Formula; Space group; Method; Result; expt.
VWSe4; Pmmn, No. 59; r2SCAN+rVV10; "calculated density 7.41 g/cc; decomposition energy (negative if stable) 35 meV atom⁻¹; cohesive energy per atom 4.72 eV per atom"; -
Zr4Ni2N; Fd-3m; PBEsol; "calculated density 7.50 g/cc; decomposition energy (negative if stable) 33 meV atom⁻¹; N(EF) 0.79 per eV per atom"; -
defect chalcopyrite ZnAl2Se4; -; r2SCAN+rVV10; "calculated density 4.35 g/cc; decomposition energy (negative if stable) -28 meV atom⁻¹; cohesive energy per atom 3.83 eV per atom"; density = 4.37 g/cm³ (direct experimental density, not x-ray)
Sr2AlNbO6; Fm-3m, No. 225; r2SCAN; "calculated density 5.50 g/cc; decomposition energy (negative if stable) -47 meV atom⁻¹; cohesive energy per atom 6.35 eV per atom"; -